Calculated properties

Heusler FeCo2Ge (Fm-3m), neutral V_Fe defect, 32-atom cell
functional: DFT-PBEsol
mean outward relaxation of the nearest neighbours around the defect: 0.032 Å
greatest distance moved by any host atom: 0.062 Å

monoclinic S3 Se7 Sn5 (Cm), ultrathin sheet, 1 layer
functional: PET-OMAD-S+D3(BJ) (machine-learned potential)
cleaving energy: 0.5 J m⁻²